{"formula": "amorphous oxide with a metal composition of In:Ga:Zn = 3:2:1", "case": "In atom (neighbours O at 2.13, 2.15, 2.16, 2.20 and 2.22 Å; H at 1.88 Å; nearest metal Ga at 3.08 Å; 1.88 Å from the defect) at an O vacancy holding two H (charge +2; as one H on metal and a hydroxyl; the missing O was bonded to 2 In and 1 Ga; nearest metals In at 2.0 Å, In at 2.1 Å, Ga at 2.8 Å, Ga at 3.0 Å and Ga at 3.4 Å)", "xc": "r²SCAN ΔSCF", "remark": "not checked against measurements; a learned potential made the glass; without the cell's charged background, about 0.2 eV higher per unit of positive charge", "core-level In 3d binding-energy shift (relative to its element's mean in the defect-free film) [eV]": -0.13}
{"formula": "amorphous oxide with a metal composition of In:Ga:Zn = 1:1:4", "case": "In atom (with a share of the trapped electrons; neighbours O at 2.16, 2.20, 2.29, 2.40 and 2.55 Å; nearest metal Zn at 2.65 Å; 5.23 Å from the defect) at interstitial H (charge -1; as a hydroxyl; nearest metals Ga at 2.4 Å, Ga at 2.6 Å, Ga at 2.6 Å, Zn at 2.7 Å and Zn at 2.8 Å)", "xc": "LAK ΔSCF on r²SCAN geometries", "remark": "not checked against measurements; a learned potential made the glass; it may ionize in a larger cell; metals trap two of the electrons, and in HSE06 such forms are almost never as stable as charge +1; includes a lasting rearrangement of the glass; without the cell's charged background, about 0.2 eV higher per unit of positive charge", "core-level In 3d binding-energy shift (relative to its element's mean in the defect-free film) [eV]": -0.76}
{"formula": "amorphous oxide with a metal composition of In:Ga:Zn = 4:1:1", "case": "In atom (with a share of the trapped electrons; neighbours O at 2.13, 2.17, 2.22, 2.32 and 2.41 Å; nearest metal In at 2.89 Å; 2.69 Å from the defect) at interstitial H (charge -1; as a hydroxyl; nearest metals In at 2.6 Å, In at 2.7 Å, In at 2.7 Å, In at 2.7 Å and In at 2.7 Å)", "xc": "LAK ΔSCF on r²SCAN geometries", "remark": "not checked against measurements; a learned potential made the glass; the structure isn't a minimum in HSE06; it may ionize in a larger cell; metals trap two of the electrons, and in HSE06 such forms are almost never as stable as charge +1; without the cell's charged background, about 0.2 eV higher per unit of positive charge", "core-level In 3d binding-energy shift (relative to its element's mean in the defect-free film) [eV]": -0.20}
{"formula": "amorphous oxide with a metal composition of In:Ga:Zn = 2:1:1", "case": "In atom (neighbours O at 2.09, 2.12, 2.17 and 2.25 Å; H at 1.79 Å; nearest metal Ga at 2.90 Å; 1.79 Å from the defect) at an O vacancy holding one H (charge -1; as H on metal; the missing O was bonded to 1 In, 2 Ga and 1 Zn; nearest metals Ga at 1.6 Å, Ga at 1.6 Å, Zn at 2.1 Å, In at 2.1 Å and In at 3.7 Å)", "xc": "HSE06 ΔSCF on r²SCAN geometries", "remark": "not checked against measurements; a learned potential made the glass; it may ionize in a larger cell; metals trap two of the electrons, and in HSE06 such forms are almost never as stable as charge +1; without the cell's charged background, about 0.2 eV higher per unit of positive charge", "core-level In 3d binding-energy shift (relative to its element's mean in the defect-free film) [eV]": -0.07}